Calculations on the (100) SnTe3 surface [P4/nmm, No. 129] (4.4-Å-thick slab) with r2SCAN (remark: doubtful) yield a density of states within about 0.2 eV of the Fermi level of 0.252 states/eV per atom.
Calculations on SnGa2In [P4/nmm, No. 129] with LDA (remark: doubtful) yield a density of states within about 0.2 eV of the Fermi level of 0.513 states/eV per atom.
Calculations on the (110) surface of MoPt2Si2Ge [Pmc21] (9.8 Å film) with r2SCAN+D3(BJ)-ATM+SOC yield a density of states within about 0.2 eV of the Fermi level of 0.367 states/eV per atom.
With PBEsol, we obtain for the (001) surface of Pd2AuCu2 [C2/m] (8.6 Å film) a density of states within about 0.2 eV of the Fermi level of 0.489 states/eV per atom.
With r2SCAN, we obtain for a thin (100)-oriented layer of SnPd2Ca (thickness t ≈ 8 Å (ordered-cell indices), Ge substitution at the outermost Sn sites) a density of states within about 0.2 eV of the Fermi level of 0.511 states/eV per atom.
With r2SCAN+D3(BJ)+SOC, we obtain for the (11-20) surface of HfAuZn4 [P6/mmm] (4.3 Å film) a density of states within about 0.2 eV of the Fermi level of 0.621 states/eV per atom.
Calculations on the (110) ZnRhScMg surface [F-43m, No. 216] (11.3-Å-thick slab) with HSE06 yield a density of states within about 0.2 eV of the Fermi level of 0.545 states/eV per atom.
With PBEsol, we obtain for the (11-20) CuAg3Co3 surface [R3m, No. 160] (5.3-Å-thick slab) a density of states within about 0.2 eV of the Fermi level of 0.822 states/eV per atom, a spin polarisation near the Fermi level of -54.38 % and a largest spin moment on one atom of 1.862 μB.